Calculated properties

With HSE06 + one-dimensional multiphonon theory, we obtain for an Ir substitutional (Ir_Ge) in germanium-I (spin-polarized, total moment 1 μB at charge state 0 and 0 μB at charge state -1) (remark: the spin is unsure; from an extrapolated curve; other routes probably dominate; such values missed their lab check badly, and real capture can be far faster) a direct non-radiative multiphonon capture cross-section for holes at room temperature, defect initially in charge state -1 of 1.3e-15 cm², a direct non-radiative multiphonon capture cross-section for holes at 150 K, defect initially in charge state -1 of 4.1e-17 cm², a direct non-radiative multiphonon capture cross-section for holes at 450 K, defect initially in charge state -1 of 4.6e-15 cm², a hole trapping coefficient at room temperature via direct multiphonon emission, trap charge state -1 prior to capture of 2.4e-08 cm³/s and a thermal activation energy of σp near 300 K, hole capture by the defect in charge state -1 of 0.10 eV.

With LAK on r2SCAN geometries, we obtain for an O atom (bonded to 1 In, 1 Ga and 1 Zn; 3.74 Å from the defect) at interstitial H (charge +1; as a hydroxyl; nearest metals Zn at 2.4 Å, Ga at 2.5 Å, Ga at 2.5 Å, In at 2.6 Å and In at 3.0 Å) in underdense amorphous InGaZnO4 of density 5.53 g/cm³ (remark: such values missed their lab check; a learned potential made the glass) a C_Q (e²qQ/h) of ¹⁷O of 5.26 MHz.

Calculations on the dissociation of adsorbed HCl into adsorbed Cl and H on Al-terminated Al3Ti(110) with harmonic transition-state theory on RPBE//rev-vdW-DF2 yield a log10(k1/s⁻¹), forward step, T = 200 °C of 9.4, a log10(k1/s⁻¹), forward step, T = 300 °C of 9.8, a log10(k1/s⁻¹), forward step, T = 400 °C of 10.1, a common logarithm of the rate constant of the back reaction in s⁻¹ per site, at 300 °C and unit coverages of 1.8 and a base-10 logarithm of the reactive sticking coefficient at 300 °C of -3.8.

Calculations on HF attack on a Si(OH)2F-OSiH3 cluster representing SiO2 with Si–O bond rupture in aqueous medium (1 M etchant, 3 more waters treated explicitly, associative channel) with ωB97M-V/SMD//B3LYP-D4 (remark: this method missed its lab check) yield a complexation free energy at 25 °C (reactant complex minus separated reactants) of 17.5 kJ/mol, a free energy of TS1 with respect to the isolated reactants at 25 °C (Si–F formation with 2 H transfers) of 40.9 kJ/mol, a free energy of intermediate 1 (adduct) at 25 °C with respect to the separated reactants of 26.8 kJ/mol, a relative Gibbs energy of the adduct INT2 (25 °C, separated reactants as zero) of 33.8 kJ/mol, a ΔG(TS3, Si–O cleavage) vs. separated reactants at 25 °C of 38.6 kJ/mol and a Gibbs free energy of the product complex relative to the separated reactants at 25 °C of 14.5 kJ/mol.

With ωB97M-V//ωB97X-D3(BJ), we obtain for RhOF → RhF + O (gas phase) (remark: not checked against measurements; unsure, as CCSD(T) disagrees) a ΔE_diss(0 K) of 3.94 eV.

With transition-state theory on optB88-vdW//r2SCAN+rVV10, we obtain for the reaction [C4H9S]* + Hf(NEtMe)4 → NEtMe* + [C4H9S]Hf(NEtMe)3 (Hf(NEtMe)4 = tetrakis(ethylmethylamido)hafnium) at a full inhibitor layer of butanethiol (bound by BuSH → C4H9S* + ½ H2; 5.7 per nm²) on clean Ru(0001) surface (1.57 nm² slab cell, gas phase at 10 Pa) (remark: not checked against measurements; a surface atom is drawn up, over an unknown barrier; an inhibitor lifts off the surface, over an unknown barrier; from a constrained structure, not a true saddle; with estimated vibrations) a log10(k/s⁻¹) from the adsorbed state at 250 °C of -63.0.

Calculations on C6H6 on Ir(211) with optB88-vdW//rev-vdW-DF2 (remark: the same calculation in rev-vdW-DF2 missed its lab check) yield a ΔE_ads (negative for stable adsorption) of -2.47 eV and a formation energy relative to CH4(g) and H2(g) of 3.81 eV.

Calculations on the reaction PH3(g) + Cl* → PH2* + HCl(g) (exchange with a surface group; the two bonds swap partners) at a surface Si atom on Cl/Si(001)-(2×1) (2.36 nm² supercell) with HSE06-D3(BJ)//r2SCAN+rVV10 (remark: not checked against measurements) yield an activation barrier from the adsorbed state of 0.88 eV, a saddle-point energy relative to the separated reactants of 0.71 eV and a barrier for the back reaction out of an intermediate of 0.12 eV.

Calculations on free-standing wz-ZnO(11-20) (bulk space group P6_3mc, thickness of 6 cation layers) (pristine surface) with PBEsol on r2SCAN+rVV10 geometries (remark: not checked against measurements) yield a surface energy γ (mean of both faces) of 1.05 J/m^2, an energy relative to bulk wurtzite (P63mc) of 316.9 meV per cation and an absolute value of the vacuum-level discontinuity across the film of 0.01 eV.

Calculations on gaseous SiMeBr (name: bromo(methyl)silicon) with CCSD(T)//ωB97X-D3(BJ) (remark: not checked against measurements) yield an IP_vert of 8.94 eV, a first adiabatic ionization energy of 8.53 eV, a vertical electron affinity EA_v of 0.79 eV, an AEA of 0.99 eV and an anion VDE of 1.15 eV.

With r2SCAN molecular dynamics, we obtain for one impact of a neutral 6.8 eV Xe atom on bare Pt(111) (incident at 45° from the normal, on a line that passes 1.17 Å from Pt at the top and 1.94 Å from Pt at the top, slab at 0 K) (remark: not checked against measurements; one trajectory, not a mean) a kinetic energy retained by the reflected xenon of 3.65 eV, a Xe energy retention on reflection of 53.6 %, an angle of emergence of the backscattered Xe from the normal of 55 deg and a deflection angle of the reflected Xe from its incoming direction of 82 deg.

Calculations on As in place of one Al atom 4.1 Å below the Al/Co-terminated CoAl(110) surface with RPBE on rescaled rev-vdW-DF2 geometries (remark: the same calculation in rev-vdW-DF2 missed its lab check on pure metals) yield an As-on-Al defect formation energy E_f (chemical potentials: gas-phase AsH3 − 3/2 H2 for As, elemental solid for Al) of 1.01 eV.

With r2SCAN+rVV10, we obtain for an O atom (bonded to C, and to 2 Mo of the surface) of intact adsorbed MeCHO on Mo(110)-(2×1)-O (θ = 1/2, 3-fold hollow sites) (surface concentration Γ = 0.89 nm⁻²) an interatomic distance between bonded O and C atoms of 1.40 Å, a distance from O to the nearest surface Mo atom of 2.06 Å, a length of the longest bond from oxygen to surface molybdenum of 2.20 Å and a height along the surface normal, measured from the adsorbate-free slab's topmost heavy atom of 0.6 Å.

Calculations on the gas-phase dissociation NbEtCl4⁻ → NbCl4⁻ + C2H5 with ωB97M-V//ωB97X-D3(BJ) (remark: not checked against measurements) yield an E_diss at 0 K of 1.67 eV.

With r2SCAN+rVV10, we obtain for AlMe3 adsorbed on the bare nickel (100) surface (undissociated, 1.04 molecules/nm²) (remark: this method missed its lab check; at best metastable, as a reacted form is lower in r2SCAN+rVV10) an adsorption energy with respect to half a free trimethylaluminum dimer of -1.61 eV.

Calculations on the reaction O-H* + HfCp2Cl2 → O-Hf(C5H5)2Cl* + HCl (HfCp2Cl2 = dichlorobis(cyclopentadienyl)hafnium) on a-SiO2 with an OH site density of 4.1 sites/nm² (surface cell area 1.45 nm²) with HSE06-D3(BJ)//r2SCAN+rVV10 (remark: r2SCAN+rVV10 missed its lab check on barriers; a lower path may exist; one patch of a glass that a learned potential made; the adsorbed and transition states count from slightly different forms of the surface; the slab has a lower form) yield an Ea from the adsorbed state of 1.04 eV.

With r2SCAN ΔSCF on r2SCAN+rVV10 geometries, we obtain for a C atom (bonded to 3 H and Si; C-Si 1.85 Å) of intact adsorbed SiMe2(NMe2)2 on AlN(10-10) (clean surface) (surface concentration Γ = 1.08 nm⁻²) (remark: not checked against measurements; at best metastable, as a reacted form is lower) a C 1s XPS chemical shift vs. C bonded to 3 H and one Si in gas-phase BDMADMS of 0.40 eV, a C 1s core-electron binding-energy shift excluding final-state effects, relative to C coordinated by 3 H and Si in gas-phase SiMe₂(NMe₂)₂ of 1.59 eV and a ΔE_final(C 1s) (screening part of the BE shift, vs C bonded to 3 H and Si in gas-phase SiMe2(NMe2)2) of -1.19 eV.

With LAK on r2SCAN geometries, we obtain for Ge (Fd-3m) with N on 0.781% of the Ge sites (3.4×10²⁰ cm⁻³) (periodic array of neutral dopants, at the undoped r2SCAN lattice, no spin-orbit coupling, conduction band edge taken at L) (remark: not checked against measurements) a conduction band velocity renormalization v/v_undoped at the nominal Fermi level for one electron per dopant (corrected for Brillouin-zone folding) of 0.69, a fraction of spectral weight remaining in the unfolded conduction band at the one-electron-per-dopant filling level of 82 %, a relative N weight in conduction-band states at the one-electron-per-dopant filling level of 3.3 % and a host CB weight on the substitution site before doping (at EF for one electron per dopant) of 0.8 %.

With r2SCAN with half a core hole, we obtain for an O atom (neighbours Zn at 1.93 Å (which has 4 O), Zn at 2.01 Å (4 O), Zn at 2.03 Å (4 O), In at 2.11 Å (5 O)) in amorphous In-Ga-Zn oxide (In:Ga:Zn = 1:1:2) (defect-free, quenched sample 2, 1 eV broadening, energy scale calibrated to ZnO's measured peak) (remark: not checked against measurements; a learned potential made the glass) an oxygen K-edge photoabsorption cross section at peak 1 of 3 of 1.16 Mb, an O K-edge XAS intensity at the top of peak 2 of 3 (as a cross section) of 1.01 Mb and a σ_abs at the 3rd of 3 O K-edge peaks of 0.52 Mb.

Calculations on electron attachment to an isolated IrH(PF3)4 molecule with dissociation into neutral IrH(PF3)3 and the PF3⁻ anion with ωB97M-V//ωB97X-D3(BJ) (remark: not checked against measurements) yield an Eth (thermochemical, 0 K) of 2.22 eV.

With transition-state theory on r2SCAN+rVV10 (no better than guessing on published processes), we obtain for the initial uptake of tetrakis(dimethylamido)hafnium after the inhibitor butanal (100 Pa; a full layer wherever it stays) on bare W(110) against amorphous Si3N4 having 4.3 NH2 and 4.3 NH sites per nm² (under 10 Pa of precursor) (remark: this method missed its lab check on sticking probabilities; first steps on ideal surfaces, not a film's selectivity; one patch of a glass that a learned potential made; the slab has a lower form; this approach missed its lab check on selectivity; uptake on W(110) may be too high) an orders of magnitude by which uptake on W(110) is faster than on Si3N4 at 150 °C of -17.0, an orders of magnitude by which uptake on W(110) is faster than on Si3N4 at 250 °C of -14.1 and an orders of magnitude by which uptake on W(110) is faster than on Si3N4 at 350 °C of -12.0.

With PBE0-D3(BJ)//ωB97X-D3(BJ), we obtain for the gas-phase dissociative ionization e⁻ + InMe2(Me-amd) → InMe(Me-amd) + CH3⁺ + 2 e⁻ (Me-amd: N,N'-dimethylacetamidinato) (remark: not checked against measurements) an Eth (thermochemical, 0 K) of 12.68 eV.

With ωB97M-V/SMD//B3LYP-D4, we obtain for the intermediate in the aqueous cleavage of the Si-Cl bond of Si(SiH3)3-Cl (a cluster model of silicon after a halogen's etch) by F⁻ (4 further explicit waters, etchant at 1 mol/L, associative path; at this point: adduct) a Wiberg bond order (WBO) of the silicon–chlorine bond to the leaving group of 0.24, a central Si atomic charge (IAO) of 0.47 e, an IAO partial charge of the leaving chlorine atom of -0.71 e and a Si-F Wiberg bond order (new bond) of 0.47.

Calculations on the gas-phase reaction SnMe(NMe2)3 + NH3 → SnMe(NH2)(NMe2)2 + HNMe2 with transition-state theory on PBE0-D3(BJ) (remark: not checked against measurements; the barrier from the reactants' complex may be much higher) yield a log10(k_obs/s⁻¹) under pseudo-first-order conditions, 100 Pa co-reactant, 200 °C of -2.4, a log10(k_obs/s⁻¹) under pseudo-first-order conditions, 100 Pa co-reactant, 300 °C of -1.5 and a log10(k_obs/s⁻¹) under pseudo-first-order conditions, 100 Pa co-reactant, 400 °C of -0.9.